* the reaction MoO2(acac)2* → MoO2(CH3C(O)CC(CH3)O)(acac)* + H* on Mo(110) precovered with 4.6 NH per nm², 1.75 nm² cell, acac: acetylacetonate: r2SCAN+rVV10//rev-vdW-DF2 (remark: the same calculation in rev-vdW-DF2 missed its lab check on clean surfaces' barriers) intrinsic activation energy of the surface step, from the adsorbed reactant 0.70 eV, energy of the activated complex relative to the reactant in the gas phase -5.45 eV, coverage-induced shift of the transition-state energy from its clean-surface value, both relative to the gas phase 0.54 eV
* reaction Ru(C2H5)Cp(CO)2* → Ru(C2H5)(CO)2* + (Cp)* on Ru(10-15) precovered with 8.9 NH per nm², lateral cell area: 1.69 nm²: r2SCAN+rVV10//rev-vdW-DF2 (remark: the same calculation in rev-vdW-DF2 missed its lab check on clean surfaces' barriers; the barrier may be too high, as the path starts above the reactants' lowest state; only an estimate, as no saddle converged) intrinsic activation energy of the surface step, from the adsorbed reactant 2.88 eV, energy of the activated complex relative to the reactant in the gas phase 0.82 eV
* Al(CH3)2Cl* → Al(CH3)Cl* + CH3* on Al-terminated θ-CuAl2(001) with 8.2 preadsorbed Cl atoms per nm², lateral cell area: 1.46 nm²: optB88-vdW//rev-vdW-DF2 (remark: the same calculation in rev-vdW-DF2 missed its lab check on clean surfaces' barriers; the surface itself rearranges; the layer rearranges into a higher form than its reference, and a lower one may exist; only an estimate, as no saddle converged) intrinsic activation energy of the surface step, from the adsorbed reactant 2.03 eV, energy of the activated complex relative to the reactant in the gas phase 1.44 eV
* reaction Ru(acac)2(CO)2* → Ru(CH3C(O)CC(CH3)O)(acac)(CO)2* + H* on Al-terminated RuAl(100) precovered with 11.2 H per nm², 1.61 nm² cell, acac: acetylacetonate: rev-vdW-DF2 (remark: this method missed its lab check on clean surfaces' barriers; the barrier may be far too high, as the path may not begin at the reactant's lowest pose) intrinsic activation energy of the surface step, from the adsorbed reactant 2.05 eV, coverage-induced shift of the transition-state energy from its clean-surface value, both relative to the gas phase 0.08 eV
* surface reaction HF(ads) → F(ads) + H(ads) on Pt(111): optB88-vdW//rev-vdW-DF2 (remark: the same calculation in rev-vdW-DF2 missed its lab check) intrinsic activation energy of the surface step, from the adsorbed reactant 0.77 eV, energy of the activated complex relative to the reactant in the gas phase 0.58 eV
* Hf(NH3)Br3(a) → HfBr3(a) + NH3(a), HfN(100), Hf/N termination: r2SCAN+rVV10//rev-vdW-DF2 (remark: the same calculation in rev-vdW-DF2 missed its lab check) intrinsic activation energy of the surface step, from the adsorbed reactant 0.71 eV
* the reaction Co(iPr-dad)2* → Co(CH3CH(CH3)NCHCNCH(CH3)CH3)(iPr-dad)* + H* on Si-terminated CoSi2(111) precovered with 6.1 Co per nm², 1.49 nm² cell, iPr-dad: 1,4-diisopropyl-1,4-diazabutadiene: optB88-vdW//rev-vdW-DF2 (remark: the same calculation in rev-vdW-DF2 missed its lab check on clean surfaces' barriers) intrinsic activation energy of the surface step, from the adsorbed reactant 0.12 eV, energy of the activated complex relative to the reactant in the gas phase -3.31 eV
* Ir(acac)3* ⟶ Ir(acac)2* + acac* over Ir(211) at a precoverage of 5.5 NH nm⁻², 1.82 nm² cell, acac: acetylacetonate: RPBE//rev-vdW-DF2 (remark: the layer rearranges into a higher form than its reference, and a lower one may exist; the search may have missed a lower arrangement of the layer; DFT didn't follow the whole path; the reactant is unbound in this method, so this means little) intrinsic activation energy of the surface step, from the adsorbed reactant 1.99 eV